{"compound": "Tl2HSBr", "space_group": "P4mm", "system": "on the lattice of Tl2HSI", "method": "HSE06", "remark": "without LO-TO splitting", "highest zone-center phonon [cm-1]": 2696}
{"compound": "Ti3Pt3Ge2C", "space_group": "I-4m2", "method": "PET-OMAD-S (machine-learned potential)", "remark": "without LO-TO splitting", "highest zone-center phonon [cm-1]": 327}
{"compound": "La2PdCuZn4", "space_group": "Amm2", "method": "PBEsol", "remark": "without LO-TO splitting", "highest zone-center phonon [cm-1]": 180}
{"compound": "ZrSiC2", "space_group": "P3m1", "method": "PBEsol", "remark": "without LO-TO splitting", "highest zone-center phonon [cm-1]": 766}
{"compound": "K4OBrI", "space_group": "I4mm", "method": "PBEsol", "remark": "without LO-TO splitting", "highest zone-center phonon [cm-1]": 282}
{"compound": "TiSTe", "space_group": "P-3m1", "method": "LDA", "remark": "without LO-TO splitting", "highest zone-center phonon [cm-1]": 365}
{"compound": "Nb4AuGaC2", "space_group": "P-6m2", "method": "PBEsol", "remark": "without LO-TO splitting", "highest zone-center phonon [cm-1]": 657}
{"compound": "ordered Ga0.8Al0.2Sb", "space_group": "Imm2", "method": "PBEsol", "remark": "without LO-TO splitting", "highest zone-center phonon [cm-1]": 314}